manganous oxide (MnO) (No. 8), at 8 GPa
functional: HSE06
maximum site-projected spin moment: 4.408 μ_B
measured: MnO (Fm-3m) at ambient pressure: ordered moment 5 μB (for Mn, neutron diffraction)

chromium(III) oxide chloride (CrOCl), nanosheet, +1% uniaxial strain in its plane, at right angles to a shortest lattice vector, other dimensions held
functional: PBEsol
maximum site-projected spin moment: 2.406 μ_B
ΔE vs. the undeformed cell: 1.112 meV/atom
2D uniaxial stress σ (positive in tension): 1.828 N/m

MgZnCo₄S₈ (No. 216)
functional: PBEsol+DMFT
maximum PM-phase persistent d-shell moment: 0.018 μ_B
max. instantaneous d moment: 1.260 μ_B

KBiHf₂O₆ (No. 146)
functional: LDA+U
V/N: 13.4 Å³ per atom

Hf₂Zr₂Se₇Te (No. 8)
functional: MGGAC
calculated Eg (direct): 0.349 eV

Cd₃ZnS₃Te (No. 156), at 3 GPa
functional: r²SCAN0
calculated energy gap: 1.61 eV

CaMnSb₂ (No. 129), +3% biaxial strain in the (001) plane, other dimensions held
functional: r2SCAN
maximum site-projected spin moment: 4.135 μ_B
ΔE vs. the undeformed cell: 17.78 meV/atom
avg. in-plane stress (+ = tension): 3.373 GPa

Hg2MgSeTe2 (P3m1)
functional: vdW-DF3-opt2
modulus of rigidity (Hill average): 12.06 GPa
isotropic Young's modulus in the Voigt–Reuss–Hill (VRH) scheme: 32.82 GPa
second-order elastic constant C11: 60.59 GPa
second-order elastic constant C12: 32.74 GPa
second-order elastic constant C13: 26.34 GPa
second-order elastic constant C33: 61.11 GPa